compound	symmetry	theory	formation energy per atom [eV atom⁻¹]
SrTiO	Amm2, orthorhombic	DFT (r2SCAN)	-1.80
Ti4MoGe3	I4/mcm, tetragonal	DFT (r2SCAN)	-0.66